Ir2AgAuSn8 (I4/mmm), +2.25% shear strain between [001] and [100] / r2SCAN / mean density of states in a window of roughly ±0.4 eV centred on E$_{F}$: 0.396 states/eV per atom / strain-induced change in total energy: 0.846 meV atom⁻¹ / τ$_{shear}$: 0.523 GPa
BiNaKRb (No. 216) / r2SCAN / ΔE$_{f}$: -0.50 eV atom⁻¹
CdZn2STe2 (I-4m2) / r2SCAN / effective mass of electrons: 0.12 m_0
Ge$_{2}$Sn$_{3}$ (No. 160) / AM05 / calculated band gap: 0.00 eV